DFT results

We ran r2SCAN on AgCu2Pt3 (P-3m1) and found that its states at the Fermi level per eV per atom of its element (Pt 5d) is 0.52, its states at the Fermi level per eV per atom of its element (Cu 3d) is 0.13 and its states at the Fermi level per eV per atom of its element (Ag 4d) is 0.034.
We ran r2SCAN on Mg2Pd5Si2Zn (P4/mbm) and found that its states at the Fermi level per eV per atom of its element (Pd 4d) is 0.26, its states at the Fermi level per eV per atom of its element (Zn 3d) is 0.012 and its states at the Fermi level per eV per atom of its element (Si 3p) is 0.53.
When C16H6CuN8 (P-1) is calculated with r²SCAN+rVV10, the states at the Fermi level per eV per atom of its element (Cu 3d) is 0.36, the states at the Fermi level per eV per atom of its element (C 2p) is 0.082, the states at the Fermi level per eV per atom of its element (N 2p) is 0.11 and the states at the Fermi level per eV per atom of its element (H 1s) is 0.00.
We ran r2SCAN on V4SbSe8 (I-4m2) and found that its states at the Fermi level per eV per atom of its element (V 3d) is 0.55, its states at the Fermi level per eV per atom of its element (Sb 5s) is 0.16, its states at the Fermi level per eV per atom of its element (Sb 5p) is 0.16 and its states at the Fermi level per eV per atom of its element (Se 4p) is 0.11.
When AlV12Zn3 (Pmmm) is calculated with r2SCAN, the states at the Fermi level per eV per atom of its element (V 3d) is 1.09, the states at the Fermi level per eV per atom of its element (Zn 3d) is 0.034 and the states at the Fermi level per eV per atom of its element (Al 3p) is 0.25.
When C2Cs2KO6 (C2/m) is calculated with r2SCAN, the states at the Fermi level per eV per atom of its element (C 2p) is 0.00 and the states at the Fermi level per eV per atom of its element (O 2p) is 1.44.
We ran r2SCAN on Au4GeMg5 (P4/mmm) and found that its states at the Fermi level per eV per atom of its element (Au 5d) is 0.041, its states at the Fermi level per eV per atom of its element (Ge 4s) is 0.063 and its states at the Fermi level per eV per atom of its element (Ge 4p) is 0.51.
When Cu2HfIn2Pd2Zr (P-4m2) is calculated with r2SCAN, the states at the Fermi level per eV per atom of its element (Hf 5d) is 0.74, the states at the Fermi level per eV per atom of its element (Zr 4d) is 0.83, the states at the Fermi level per eV per atom of its element (Pd 4d) is 0.15, the states at the Fermi level per eV per atom of its element (Cu 3d) is 0.13, the states at the Fermi level per eV per atom of its element (In 5s) is 0.014 and the states at the Fermi level per eV per atom of its element (In 5p) is 0.24.